{"compound": "Au_4 on clean Ge(100)-p(2×2) with buckled dimers", "system": "most stable structure located, not reacted with the substrate", "method": "rev-vdW-DF2", "remark": "the same calculation in r2SCAN+rVV10 missed its lab check; may include a change of the surface itself; rests on an intact structure that is metastable against reacting with the surface; the flat form isn't level", "Eb = [n E_adatom/slab − E_cluster/slab − (n − 1) E_slab]/n [eV]": 0.25}
{"compound": "a 4-atom Rh cluster on monolayer 1T-PtSe2", "system": "lowest form found, unreacted with the surface", "method": "DFT-PBEsol", "remark": "the same calculation in r2SCAN+rVV10 missed its lab check; rests on an intact structure that is metastable against reacting with the surface", "Eb = [n E_adatom/slab − E_cluster/slab − (n − 1) E_slab]/n [eV]": 0.68, "detachment energy of one atom to an isolated adatom [eV]": 1.47, "energy per atom above the bulk-metal reference [eV]": 2.13, "energy released per atom on forming the adsorbed cluster from free gas-phase atoms (positive if exothermic) [eV]": 4.55}
{"compound": "a 3-atom Pt cluster on bare β-Si3N4(0001)", "system": "lowest form found, unreacted with the surface", "method": "rev-vdW-DF2", "remark": "the same calculation in r2SCAN+rVV10 missed its lab check; a much lower form may have been missed; the surface is metastable, as it has a lower form", "Eb = [n E_adatom/slab − E_cluster/slab − (n − 1) E_slab]/n [eV]": 0.20, "detachment energy of one atom to an isolated adatom [eV]": 0.23, "energy per atom above the bulk-metal reference [eV]": 0.17}
{"compound": "3-atom molybdenum cluster on the (111) surface of silicon, each top Si atom capped by one H", "system": "lowest-energy isomer located, incl. any surface reaction", "method": "rev-vdW-DF2", "remark": "the same calculation in r2SCAN+rVV10 missed its lab check; it reacts with the surface, and a lower structure may well be missing", "Eb = [n E_adatom/slab − E_cluster/slab − (n − 1) E_slab]/n [eV]": 1.17, "energy per atom above the bulk-metal reference [eV]": 2.34, "energy released per atom on forming the adsorbed cluster from free gas-phase atoms (positive if exothermic) [eV]": 4.42}
{"compound": "5-atom Ir cluster on a single sheet of h-BN", "system": "most stable structure located, not reacted with the substrate", "method": "DFT-PBEsol", "remark": "the same calculation in r2SCAN+rVV10 missed its lab check; a cluster changed between flat and heaped in this method; the flat form isn't level", "Eb = [n E_adatom/slab − E_cluster/slab − (n − 1) E_slab]/n [eV]": 3.11, "detachment energy of one atom to an isolated adatom [eV]": 3.71, "energy per atom above the bulk-metal reference [eV]": 3.63, "energy released per atom on forming the adsorbed cluster from free gas-phase atoms (positive if exothermic) [eV]": 4.74, "dissociation energy into adsorbed 3-atom and 2-atom clusters [eV]": 4.98}
{"compound": "a 4-atom Pd cluster on Ru(0001), with a quarter layer of O in hcp hollows (2×2)", "system": "lowest form found, unreacted with the surface", "method": "DFT-PBEsol", "remark": "the same calculation in r2SCAN+rVV10 missed its lab check; a larger cell may hold a lower, longer shape; rests on an intact structure that is metastable against reacting with the surface", "Eb = [n E_adatom/slab − E_cluster/slab − (n − 1) E_slab]/n [eV]": 0.21, "detachment energy of one atom to an isolated adatom [eV]": 0.26, "energy per atom above the bulk-metal reference [eV]": 0.57, "energy released per atom on forming the adsorbed cluster from free gas-phase atoms (positive if exothermic) [eV]": 3.88, "dissociation energy into adsorbed 2-atom and 2-atom clusters [eV]": 0.59}
{"compound": "3-atom Cu cluster on bare bixbyite In2O3(111)", "system": "most stable structure located, not reacted with the substrate", "method": "DFT-PBEsol", "remark": "the same calculation in r2SCAN+rVV10 missed its lab check", "Eb = [n E_adatom/slab − E_cluster/slab − (n − 1) E_slab]/n [eV]": -0.06, "energy per atom above the bulk-metal reference [eV]": 1.11, "energy released per atom on forming the adsorbed cluster from free gas-phase atoms (positive if exothermic) [eV]": 2.97}
{"compound": "cluster of 4 Pt atoms on graphene", "system": "most stable structure located, not reacted with the substrate", "method": "DFT-PBEsol", "remark": "the same calculation in r2SCAN+rVV10 missed its lab check", "Eb = [n E_adatom/slab − E_cluster/slab − (n − 1) E_slab]/n [eV]": 1.53, "detachment energy of one atom to an isolated adatom [eV]": 2.08, "energy per atom above the bulk-metal reference [eV]": 2.77, "dissociation energy into adsorbed 2-atom and 2-atom clusters [eV]": 3.52}
{"compound": "Ir_3 cluster on α-cristobalite SiO₂(101) with 4.9 single silanols per nm²", "system": "most stable structure located, not reacted with the substrate", "method": "rev-vdW-DF2", "remark": "the same calculation in r2SCAN+rVV10 missed its lab check; may include a change of the surface itself; rests on an intact structure that is metastable against reacting with the surface", "Eb = [n E_adatom/slab − E_cluster/slab − (n − 1) E_slab]/n [eV]": 2.17, "detachment energy of one atom to an isolated adatom [eV]": 3.39}
{"compound": "W(110)-supported Pt5 cluster", "system": "most stable structure located, not reacted with the substrate", "method": "DFT-PBEsol", "remark": "the same calculation in r2SCAN+rVV10 missed its lab check", "Eb = [n E_adatom/slab − E_cluster/slab − (n − 1) E_slab]/n [eV]": 0.20, "detachment energy of one atom to an isolated adatom [eV]": 0.34, "energy per atom above the bulk-metal reference [eV]": -0.88, "dissociation energy into adsorbed 3-atom and 2-atom clusters [eV]": 0.54}
{"compound": "Ir(111)-supported Ru3 cluster", "system": "most stable structure located, not reacted with the substrate", "method": "DFT-PBEsol", "remark": "the same calculation in r2SCAN+rVV10 missed its lab check; its magnetic state differs between methods", "Eb = [n E_adatom/slab − E_cluster/slab − (n − 1) E_slab]/n [eV]": 0.64, "detachment energy of one atom to an isolated adatom [eV]": 1.12, "energy per atom above the bulk-metal reference [eV]": 1.45, "energy released per atom on forming the adsorbed cluster from free gas-phase atoms (positive if exothermic) [eV]": 6.31}
{"compound": "6-atom Ta cluster on TiN(111) terminated by a complete O layer at the positions of the next N layer", "system": "most stable structure located, not reacted with the substrate", "method": "DFT-PBEsol", "remark": "the same calculation in r2SCAN+rVV10 missed its lab check; a larger cell may hold a lower, longer shape; rests on an intact structure that is metastable against reacting with the surface; an idealized termination", "Eb = [n E_adatom/slab − E_cluster/slab − (n − 1) E_slab]/n [eV]": 0.11, "detachment energy of one atom to an isolated adatom [eV]": 1.22, "energy per atom above the bulk-metal reference [eV]": 2.05, "energy released per atom on forming the adsorbed cluster from free gas-phase atoms (positive if exothermic) [eV]": 6.89, "dissociation energy into adsorbed 3-atom and 3-atom clusters [eV]": 4.16}
{"compound": "Ti(0001)-supported Cu2 cluster", "system": "most stable structure located, not reacted with the substrate", "method": "r2SCAN+rVV10", "remark": "this method missed its lab check; the slab's magnetism may be an artefact", "Eb = [n E_adatom/slab − E_cluster/slab − (n − 1) E_slab]/n [eV]": 0.25, "detachment energy of one atom to an isolated adatom [eV]": 0.51, "energy per atom above the bulk-metal reference [eV]": 0.27, "energy released per atom on forming the adsorbed cluster from free gas-phase atoms (positive if exothermic) [eV]": 3.87}
{"compound": "Fe_2 cluster on 1L-MoS₂", "system": "most stable structure located, not reacted with the substrate", "method": "r2SCAN+rVV10", "remark": "this method missed its lab check; rests on an intact structure that is metastable against reacting with the surface", "Eb = [n E_adatom/slab − E_cluster/slab − (n − 1) E_slab]/n [eV]": 0.16, "detachment energy of one atom to an isolated adatom [eV]": 0.31, "energy per atom above the bulk-metal reference [eV]": 2.66, "energy released per atom on forming the adsorbed cluster from free gas-phase atoms (positive if exothermic) [eV]": 2.22}
{"compound": "a 3-atom Ta cluster on bare NiSi(010), in the setting Pnma, whose b is the shortest axis", "system": "lowest form found, including any reaction with the surface", "method": "r2SCAN+rVV10", "remark": "this method missed its lab check; may include a change of the surface itself; it reacts with the surface, and a lower structure may well be missing; the thin slab distorts; the surface is metastable, as it has a lower form", "Eb = [n E_adatom/slab − E_cluster/slab − (n − 1) E_slab]/n [eV]": 0.42, "energy per atom above the bulk-metal reference [eV]": 0.10, "energy released per atom on forming the adsorbed cluster from free gas-phase atoms (positive if exothermic) [eV]": 8.21}
{"compound": "a 2-atom Ti cluster on bare cubic TaN(100), distorted", "system": "lowest form found, unreacted with the surface", "method": "RPBE", "remark": "the same calculation in r2SCAN+rVV10 missed its lab check; rests on an intact structure that is metastable against reacting with the surface; a soft, vacancy-free slab, unlike the real crystal", "Eb = [n E_adatom/slab − E_cluster/slab − (n − 1) E_slab]/n [eV]": 0.56, "detachment energy of one atom to an isolated adatom [eV]": 1.11, "energy per atom above the bulk-metal reference [eV]": 1.07, "energy released per atom on forming the adsorbed cluster from free gas-phase atoms (positive if exothermic) [eV]": 3.74}
{"compound": "Cu_4 on clean AlN(10-10)", "system": "most stable structure located, not reacted with the substrate", "method": "DFT-PBEsol", "remark": "the same calculation in r2SCAN+rVV10 missed its lab check; the flat form isn't level", "Eb = [n E_adatom/slab − E_cluster/slab − (n − 1) E_slab]/n [eV]": 0.72, "detachment energy of one atom to an isolated adatom [eV]": 0.85, "energy per atom above the bulk-metal reference [eV]": 0.96, "energy released per atom on forming the adsorbed cluster from free gas-phase atoms (positive if exothermic) [eV]": 3.11, "dissociation energy into adsorbed 2-atom and 2-atom clusters [eV]": 0.90}
{"compound": "Ru_2 on Mo(110)-(2×1)-O (0.5 ML, threefold hollow sites)", "system": "lowest-energy isomer located, incl. any surface reaction", "method": "RPBE", "remark": "the same calculation in r2SCAN+rVV10 missed its lab check; may include a change of the surface itself; it reacts with the surface, and a lower structure may well be missing", "Eb = [n E_adatom/slab − E_cluster/slab − (n − 1) E_slab]/n [eV]": 0.63, "energy per atom above the bulk-metal reference [eV]": 1.19, "energy released per atom on forming the adsorbed cluster from free gas-phase atoms (positive if exothermic) [eV]": 4.78}
{"compound": "Co_3 on clean TaC(100)", "system": "most stable structure located, not reacted with the substrate", "method": "r2SCAN+rVV10", "remark": "this method missed its lab check; its magnetic state differs between methods", "Eb = [n E_adatom/slab − E_cluster/slab − (n − 1) E_slab]/n [eV]": 0.77, "detachment energy of one atom to an isolated adatom [eV]": 1.05, "energy released per atom on forming the adsorbed cluster from free gas-phase atoms (positive if exothermic) [eV]": 3.75}
{"compound": "Cu(111)-supported Ag2 cluster", "system": "most stable structure located, not reacted with the substrate", "method": "r2SCAN+rVV10", "remark": "this method missed its lab check", "Eb = [n E_adatom/slab − E_cluster/slab − (n − 1) E_slab]/n [eV]": 0.06, "detachment energy of one atom to an isolated adatom [eV]": 0.11, "energy per atom above the bulk-metal reference [eV]": 0.39, "energy released per atom on forming the adsorbed cluster from free gas-phase atoms (positive if exothermic) [eV]": 2.78}
{"compound": "Mo_6 on clean W-terminated WC(0001)", "system": "most stable structure located, not reacted with the substrate", "method": "DFT-PBEsol", "remark": "the same calculation in r2SCAN+rVV10 missed its lab check; a larger cell may hold a lower, longer shape", "Eb = [n E_adatom/slab − E_cluster/slab − (n − 1) E_slab]/n [eV]": 0.58, "detachment energy of one atom to an isolated adatom [eV]": 0.80, "energy per atom above the bulk-metal reference [eV]": 0.93, "energy released per atom on forming the adsorbed cluster from free gas-phase atoms (positive if exothermic) [eV]": 6.19, "dissociation energy into adsorbed 4-atom and 2-atom clusters [eV]": 0.97, "dissociation energy into adsorbed 3-atom and 3-atom clusters [eV]": 1.36}
{"compound": "cluster of 2 Sn atoms on the bare (0001) surface of α-Al₂O₃", "system": "most stable structure located, not reacted with the substrate", "method": "r2SCAN+rVV10", "remark": "this method missed its lab check", "Eb = [n E_adatom/slab − E_cluster/slab − (n − 1) E_slab]/n [eV]": 0.55, "detachment energy of one atom to an isolated adatom [eV]": 1.10, "energy released per atom on forming the adsorbed cluster from free gas-phase atoms (positive if exothermic) [eV]": 2.47}
{"compound": "Cu_4 cluster on 1L-MoSe₂", "system": "most stable structure located, not reacted with the substrate", "method": "HSE06+D3(BJ)//r2SCAN+rVV10", "remark": "the same calculation in r2SCAN+rVV10 missed its lab check", "Eb = [n E_adatom/slab − E_cluster/slab − (n − 1) E_slab]/n [eV]": 0.63, "energy released per atom on forming the adsorbed cluster from free gas-phase atoms (positive if exothermic) [eV]": 2.01, "dissociation energy into adsorbed 2-atom and 2-atom clusters [eV]": 1.38}
{"compound": "Ir_5 on clean ZrN(100)", "system": "most stable structure located, not reacted with the substrate", "method": "r2SCAN+rVV10", "remark": "this method missed its lab check", "Eb = [n E_adatom/slab − E_cluster/slab − (n − 1) E_slab]/n [eV]": 0.72, "detachment energy of one atom to an isolated adatom [eV]": 0.87, "energy per atom above the bulk-metal reference [eV]": 1.12, "energy released per atom on forming the adsorbed cluster from free gas-phase atoms (positive if exothermic) [eV]": 6.46, "dissociation energy into adsorbed 3-atom and 2-atom clusters [eV]": 1.63}
{"compound": "W_2 cluster on 1L-WS₂", "system": "most stable structure located, not reacted with the substrate", "method": "HSE06+D3(BJ)//r2SCAN+rVV10", "remark": "the same calculation in r2SCAN+rVV10 missed its lab check; rests on an intact structure that is metastable against reacting with the surface", "Eb = [n E_adatom/slab − E_cluster/slab − (n − 1) E_slab]/n [eV]": 1.37, "detachment energy of one atom to an isolated adatom [eV]": 2.75, "energy released per atom on forming the adsorbed cluster from free gas-phase atoms (positive if exothermic) [eV]": 2.94}
{"compound": "a 2-atom Al cluster on bare monoclinic HfO2(-111)", "system": "lowest form found, unreacted with the surface", "method": "HSE06+D3(BJ)//r2SCAN+rVV10", "remark": "the same calculation in r2SCAN+rVV10 missed its lab check; rests on an intact structure that is metastable against reacting with the surface", "Eb = [n E_adatom/slab − E_cluster/slab − (n − 1) E_slab]/n [eV]": 0.15, "detachment energy of one atom to an isolated adatom [eV]": 0.30}
{"compound": "Ir_5 cluster on 1L-WSe₂", "system": "most stable structure located, not reacted with the substrate", "method": "DFT-PBEsol", "remark": "the same calculation in r2SCAN+rVV10 missed its lab check", "Eb = [n E_adatom/slab − E_cluster/slab − (n − 1) E_slab]/n [eV]": 1.75, "detachment energy of one atom to an isolated adatom [eV]": 3.23, "energy per atom above the bulk-metal reference [eV]": 3.17, "energy released per atom on forming the adsorbed cluster from free gas-phase atoms (positive if exothermic) [eV]": 5.21}
{"compound": "Ta(110)-supported Sn4 cluster", "system": "most stable structure located, not reacted with the substrate", "method": "r2SCAN+rVV10", "remark": "this method missed its lab check", "Eb = [n E_adatom/slab − E_cluster/slab − (n − 1) E_slab]/n [eV]": 0.33, "detachment energy of one atom to an isolated adatom [eV]": 0.61, "energy released per atom on forming the adsorbed cluster from free gas-phase atoms (positive if exothermic) [eV]": 4.66, "dissociation energy into adsorbed 2-atom and 2-atom clusters [eV]": 0.67}
{"compound": "Al(111)-supported Mo6 cluster", "system": "most stable structure located, not reacted with the substrate", "method": "DFT-PBEsol", "remark": "the same calculation in r2SCAN+rVV10 missed its lab check; rests on an intact structure that is metastable against reacting with the surface", "Eb = [n E_adatom/slab − E_cluster/slab − (n − 1) E_slab]/n [eV]": 1.75, "detachment energy of one atom to an isolated adatom [eV]": 2.49, "energy per atom above the bulk-metal reference [eV]": 1.72, "energy released per atom on forming the adsorbed cluster from free gas-phase atoms (positive if exothermic) [eV]": 5.40, "dissociation energy into adsorbed 4-atom and 2-atom clusters [eV]": 2.39, "dissociation energy into adsorbed 3-atom and 3-atom clusters [eV]": 2.09}
{"compound": "a 5-atom Mo cluster on bare TiC(100)", "system": "lowest form found, unreacted with the surface", "method": "RPBE", "remark": "the same calculation in r2SCAN+rVV10 missed its lab check", "Eb = [n E_adatom/slab − E_cluster/slab − (n − 1) E_slab]/n [eV]": 1.07, "detachment energy of one atom to an isolated adatom [eV]": 0.81, "energy per atom above the bulk-metal reference [eV]": 1.42, "energy released per atom on forming the adsorbed cluster from free gas-phase atoms (positive if exothermic) [eV]": 4.23}
{"compound": "Sn_2 cluster adsorbed on bare tetragonal W₂N(001) adopting the β-Mo₂N structure", "system": "most stable structure located, not reacted with the substrate", "method": "r2SCAN+rVV10", "remark": "this method missed its lab check; the slab's magnetism may be an artefact; the surface is metastable, as it has a lower form", "Eb = [n E_adatom/slab − E_cluster/slab − (n − 1) E_slab]/n [eV]": -0.53, "detachment energy of one atom to an isolated adatom [eV]": -1.07, "energy released per atom on forming the adsorbed cluster from free gas-phase atoms (positive if exothermic) [eV]": 4.41}
{"compound": "Pt(111)-supported Au5 cluster", "system": "most stable structure located, not reacted with the substrate", "method": "DFT-PBEsol", "remark": "the same calculation in r2SCAN+rVV10 missed its lab check; a larger cell may hold a lower, longer shape", "Eb = [n E_adatom/slab − E_cluster/slab − (n − 1) E_slab]/n [eV]": 0.30, "detachment energy of one atom to an isolated adatom [eV]": 0.49, "energy per atom above the bulk-metal reference [eV]": 0.21, "energy released per atom on forming the adsorbed cluster from free gas-phase atoms (positive if exothermic) [eV]": 3.53, "dissociation energy into adsorbed 3-atom and 2-atom clusters [eV]": 0.71}